When the V$_{\mathrm{O}}$–H$_{\mathrm{i}}$ pair in α-alumina (charge 0, spin 1/2, about C1 symmetry, nucleus: Al with 1 H at 1.81 Å and 5 O at 1.85 to 2.04 Å, 3.6 Å from the atom with the most spin) is calculated with DFT-HSE06 (remark: this charge is never the stable one; the isotropic part lacks core polarization), the principal ²⁷Al hyperfine value (smallest in size) is 41.5 MHz, the principal ²⁷Al hyperfine value (middle in size) is 41.6 MHz and the principal ²⁷Al hyperfine value (largest in size) is 51.6 MHz.